Simulation summary

r²SCAN gives MnAu7 (I4/mmm) (on the lattice of MnPt7) a net magnetic moment of 0.0 μB/atom.
MS1 gives CuMnCa3O5 (Imm2) a net magnetic moment of 0.4 μB/atom.